{"compound": "gas-phase reaction La(NMe2)3 → La(NMe2)2 + NMe2", "method": "PBE0-D3(BJ)", "initial-state La-N bond length for the ligand that is lost [angstrom]": 2.275, "total bond order to the leaving ligand (Wiberg-Mayer analysis)": 0.96, "compliance-based force constant of the bond that breaks [N/m]": 180, "net Bader charge on the leaving group in the reactant [e]": -0.67, "vertical bond dissociation energy, electronic energy only [kJ mol⁻¹]": 336}
{"compound": "the gas-phase reaction La(triaz)3 → La(triaz)2 + triaz", "system": "triaz: 1,3-diisopropyltriazenido", "method": "PBE0-D3(BJ)", "initial-state La-N bond length for the ligand that is lost [angstrom]": 2.511, "total bond order to the leaving ligand (Wiberg-Mayer analysis)": 0.96, "net Bader charge on the leaving group in the reactant [e]": -0.73, "vertical bond dissociation energy, electronic energy only [kJ mol⁻¹]": 475}
{"compound": "gas-phase reaction LaCl3(NHMe2) → LaCl3 + HNMe2", "method": "PBE0-D3(BJ)", "initial-state La-N bond length for the ligand that is lost [angstrom]": 2.578, "total bond order to the leaving ligand (Wiberg-Mayer analysis)": 0.41, "compliance-based force constant of the bond that breaks [N/m]": 80, "net Bader charge on the leaving group in the reactant [e]": 0.10, "vertical bond dissociation energy, electronic energy only [kJ mol⁻¹]": 146}